First-principles data

Within HSE06 + spin-orbit coupling, holes in the valence band of Ir<sub>2</sub>Se<sub>3</sub> (R-3c, No. 167) is found to have a thermopower at 900 K for a doping level of 1e+18 cm⁻³ of 596 μV/K, a thermopower at 900 K for a doping level of 1e+19 cm⁻³ of 460 μV/K, a thermopower at 900 K for a doping level of 1e+20 cm⁻³ of 284 μV/K and a thermopower at 900 K for a doping level of 1e+21 cm⁻³ of 140 μV/K.